TaPtS3Se in P3m1; HSE06+D3(BJ) (remark: doubtful: the cell is unstable against strain in DFT); single-crystal elastic constant C44 10.34 GPa; Poisson's ratio from the Hill-averaged bulk and shear moduli 0.322